Crystal  Symmetry  System  Method  Remark  ¹¹⁵In isotropic hyperfine constant [MHz]  Axial hyperfine parameter b for indium-115 (with A∥ = a + 2b) [MHz]
cubic indium oxide  -  point defect $\mathrm{S_{O}}$, charge +3, spin 1/2, about C1 symmetry, nucleus: In with 5 O at 2.07 to 2.25 Å and 1 S at 2.63 Å, 2.63 Å from the atom with the most spin  r2SCAN on HSE06 geometries  this charge is never the stable one; the isotropic part lacks core polarization  -83.2  2.17
IGZO  P2/m  $\mathrm{N_{O}}$-$\mathrm{Al_{Ga}}$, Ga and Zn ordered in rows, charge +2, spin 1/2, on the O site with 2 Ga and 2 Zn at a mean 1.99 Å, about Cs symmetry, nucleus: In with 6 O at 2.13 to 2.23 Å, 3.02 Å from the atom with the most spin  HSE06  the isotropic part lacks core polarization  -25.8  -0.73